First-principles data

At the r²SCAN+rVV10 level, IF$_7$ (space group Pmn2$_1$) shows a position of the strongest Raman peak of 619 1/cm, an absolute Raman efficiency of the dominant line at wavenumbers greater than 50 cm⁻¹ of 105.8 10⁻⁹ per cm and steradian, a combined scattering efficiency of all Raman peaks above 50 cm⁻¹ (longitudinal optical phonons omitted) of 300.1 10⁻⁹ per cm and steradian, an integrated intensity of the strongest Raman peak relative to the total above 50 cm⁻¹ (LO modes excluded) of 35 % and a maximum phonon frequency ω$_{max}$ at the Gamma point (no NAC) of 713 1/cm.

At the r²SCAN+D4 level, LaAgSeCl2 (space group Cmcm) (remark: with a line 96% as strong at 189 cm⁻¹) shows a position of the strongest Raman peak of 73 1/cm.

At the DFT (r2SCAN) level, MgNaKGeO$_4$ (space group Pc) shows a position of the strongest Raman peak of 784 1/cm, an absolute Raman efficiency of the dominant line at wavenumbers greater than 50 cm⁻¹ of 27.4 10⁻⁹ per cm and steradian, a combined scattering efficiency of all Raman peaks above 50 cm⁻¹ (longitudinal optical phonons omitted) of 97.6 10⁻⁹ per cm and steradian, an integrated intensity of the strongest Raman peak relative to the total above 50 cm⁻¹ (LO modes excluded) of 28 % and a maximum phonon frequency ω$_{max}$ at the Gamma point (no NAC) of 801 1/cm.

At the r²SCAN+rVV10 level, Cs$_3$SbSe$_4$ (space group R3c) shows a position of the strongest Raman peak of 204 1/cm, an absolute Raman efficiency of the dominant line at wavenumbers greater than 50 cm⁻¹ of 1232.9 10⁻⁹ per cm and steradian, a combined scattering efficiency of all Raman peaks above 50 cm⁻¹ (longitudinal optical phonons omitted) of 2670.6 10⁻⁹ per cm and steradian, a fraction of the total integrated Raman intensity in the strongest peak of 46 % and a maximum phonon frequency ω$_{max}$ at the Gamma point (no NAC) of 256 1/cm.

According to r²SCAN+rVV10, SrMg2N2 (space group P-3m1) (remark: with a line 93% as strong at 437 cm⁻¹) has a position of the strongest Raman peak of 364 1/cm.